DFT results

AlSiCN (space group P3m1), -3% biaxial strain in the (11-20) plane by DFT-r2SCAN → E(ε) − E(0) 30.11 meV atom⁻¹, direction-averaged in-plane stress σ$_{ip}$ (positive for tension) -15.55 GPa
ordered Mg$_{0.5}$Cd$_{0.5}$S (space group P$\bar{4}$m2), under biaxial strain of -3.6% in the (001) plane by mBEEF → E(ε) − E(0) 12.30 meV atom⁻¹, direction-averaged in-plane stress σ$_{ip}$ (positive for tension) -2.133 GPa
PbBrI (space group R$\bar{3}$m), under biaxial strain of -1% in the (0001) plane by DFT (LDA) → E(ε) − E(0) 0.711 meV atom⁻¹, direction-averaged in-plane stress σ$_{ip}$ (positive for tension) -0.323 GPa
cotunnite HfO2 (space group Pnma), +2.4% biaxial strain in the (001) plane by DFT-PBEsol → E(ε) − E(0) 14.32 meV atom⁻¹, direction-averaged in-plane stress σ$_{ip}$ (positive for tension) 9.285 GPa
CdZn2STe2 (space group I-4m2), +1.5% uniaxial strain along [001] by DFT-r2SCAN → E(ε) − E(0) 0.750 meV atom⁻¹, σ$_{uniaxial}$ (tensile > 0) 0.597 GPa
half-Heusler HfPtGe, under biaxial strain of +0.8% in the (111) plane by PET-OMAD-S (machine-learned potential) → E(ε) − E(0) 2.076 meV atom⁻¹, direction-averaged in-plane stress σ$_{ip}$ (positive for tension) 2.164 GPa
GeSi2 (space group Imma), -0.5% uniaxial strain along [010] by DFT-r2SCAN → E(ε) − E(0) 0.293 meV atom⁻¹, σ$_{uniaxial}$ (tensile > 0) -0.835 GPa
wurtzite GaN (space group P6$_{3}$mc), uniaxial strain ε = -1.2% along [1$\bar{1}$00] by PET-OMat-S (machine-learned potential) → E(ε) − E(0) 1.609 meV atom⁻¹, σ$_{uniaxial}$ (tensile > 0) -3.600 GPa
Ge$_{2}$SiC (space group Pmm2), under biaxial strain of +3% in the (001) plane by DFT-PBEsol (remark: doubtful: the k-mesh, or the interpolation on it, may be too coarse) → E(ε) − E(0) 16.64 meV atom⁻¹, direction-averaged in-plane stress σ$_{ip}$ (positive for tension) 5.431 GPa
stannite-type Cu$_{2}$ZnSnSe$_{4}$, under biaxial strain of -2% in the (110) plane by PET-OMAD-S (machine-learned potential) → E(ε) − E(0) 6.099 meV atom⁻¹, direction-averaged in-plane stress σ$_{ip}$ (positive for tension) -2.214 GPa
InSnF5 (space group Immm), +1.5% biaxial strain in the (001) plane, other dimensions held by DFT-r2SCAN → E(ε) − E(0) 2.798 meV atom⁻¹, direction-averaged in-plane stress σ$_{ip}$ (positive for tension) 1.386 GPa
Li$_{4}$AgCl$_{5}$ (space group R3m), uniaxially strained by +2% along [1$\bar{1}$00], zero transverse strain by DFT-PBEsol → E(ε) − E(0) 0.901 meV atom⁻¹, σ$_{uniaxial}$ (tensile > 0) 0.678 GPa
ordered Cd$_{0.25}$Zn$_{0.75}$Se$_{0.25}$Te$_{0.75}$ (space group Amm2), (010) in-plane biaxial strain of +1%, no out-of-plane cell relaxation by DFT-r2SCAN → E(ε) − E(0) 2.059 meV atom⁻¹, direction-averaged in-plane stress σ$_{ip}$ (positive for tension) 1.129 GPa
Ba$_{2}$MgInZn$_{2}$Ga$_{4}$ (space group C222), under biaxial strain of -0.5% in the (001) plane by DFT-r2SCAN → E(ε) − E(0) 0.379 meV atom⁻¹, direction-averaged in-plane stress σ$_{ip}$ (positive for tension) -0.519 GPa
CaAlGa$_{3}$O$_{7}$ (space group P1), uniaxially strained by +2% along [010], zero transverse strain by CHGNet 0.3.0 (machine-learned potential) → E(ε) − E(0) 2.057 meV atom⁻¹, σ$_{uniaxial}$ (tensile > 0) 2.369 GPa
rhombohedral Rb2InBiI6 (space group R-3), biaxial ε∥ = -2.4%, (11-20) plane by DFT-PBEsol → E(ε) − E(0) 2.718 meV atom⁻¹, direction-averaged in-plane stress σ$_{ip}$ (positive for tension) -0.401 GPa